CuCoTi2 (space group #99), neutral Ti-site vacancy (site 3 of 6), 48 atoms per supercell by PBEsol → density of states within about 0.4 eV of the Fermi level 1.011 states/eV per atom, spin polarisation near the Fermi level -3.94 %, net spin moment of the cell 3.266 μB, largest spin moment on one atom 0.673 μB